Calculated properties

formula; space group; system; functional; remark; result
low-density non-crystalline InGaZnO4 (mass density 5.53 g/cm³); -; "In atom (bonded to 5 O; 2.63 Å from the defect) at interstitial H (charge +1; as a hydroxyl; nearest metals Zn at 2.5 Å, In at 2.6 Å, In at 2.6 Å, In at 2.7 Å and Ga at 2.9 Å)"; DFT (r2SCAN); "such values missed their lab check, which had only other elements; a learned potential made the glass"; "¹¹⁵In nuclear quadrupole coupling constant (C_Q) 343 MHz; asymmetry η_Q of the quadrupole coupling tensor 0.60"
zincblende AlAs; F-43m, cubic; Sb atom occupying an Al lattice site (Sb_Al); r2SCAN with HSE06 band edges; -; "maximum stable charge state 2 e; minimum stable charge q_min 0.00 e"
amorphous Si3N4 (NH2: 4.3 nm⁻², NH: 4.3 nm⁻²); -; Cl atom (bonded to Cl, and to N of the surface) of intact adsorbed Cl2, coverage 0.86 per nm²; r2SCAN ΔSCF on r2SCAN+rVV10 geometries; "its lab check passed, but had no case like this; one small patch, and a learned potential made the glass; the surface is metastable, as it has a lower form; less sure, as electrons probably drifted into a level that the hole pulls down"; E_B(Cl 2p3/2) (adsorbate-free surface E_vac = 0, calibrated to one experimental line) 203.67 eV
*SiH3Br → *SiH2Br + *H over Mo(110); -; -; harmonic transition-state theory on rev-vdW-DF2; "this method missed its lab check on barriers; it probably has a faster way to split; no saddle was found on the path"; "log10 k_fwd (s⁻¹) at 200 °C 13.0; log10 k_fwd (s⁻¹) at 300 °C 13.1; log10 k_fwd (s⁻¹) at 400 °C 13.1; 300 °C reverse rate constant per site at unit coverages, log10(k/s⁻¹) 9.6; log10 of the reaction probability per gas-surface collision at 300 °C 0.0"
phenol adsorbed on α-cristobalite SiO2(101) with 2.4 OSiMe3 and 2.4 OH per nm²; -; coverage 0.61 per nm², intact; ωB97M-V//r2SCAN+rVV10; "not checked against measurements; distant slab atoms move, so it may depend on the cell's size; one of several forms of this termination"; E_ad (negative values indicate attraction to the surface) -0.96 eV
Ru(cyclo[C(CH(CH3)2)CHCHC(CH2)CHCH]) adsorbed on Ru(0001); -; -; rev-vdW-DF2; -; "shortest ruthenium-ruthenium bond from adsorbate to surface 2.36 Å; d_min(C–Ru), adsorbate C to surface Ru 2.15 Å; Ru-C bond length of the adsorbed species 2.10 Å; maximum C–C bond distance in the adsorbate 1.54 Å"
Ni2Si; Pnma, orthorhombic; C_i migration, in the slowest direction, along [100]; r2SCAN + harmonic transition-state theory; not checked against measurements; "log₁₀ D (D in m²/s) at 100 °C -25.4; log₁₀ D (D in m²/s) at 400 °C -16.6; log₁₀ D (D in m²/s) at 800 °C -12.6; diffusion activation energy Q (from the slope of the Arrhenius plot at 400 °C) 1.45 eV; base-10 logarithm of the Arrhenius prefactor for diffusion in m²/s at 400 °C -5.8"
Si40C44H60 model of a-SiC:H at 42 at% H; -; one Xe atom, at one cell's lowest site, centred 2.22 Å from the nearest atom of the undisturbed glass, closest contact Xe to H 2.44 Å; r2SCAN+rVV10; "not checked against measurements; the glass is a bond-switching model"; "E_sol (vs. free gas, < 0 if bound) 0.60 eV; ΔZPE of dissolution 0.01 eV"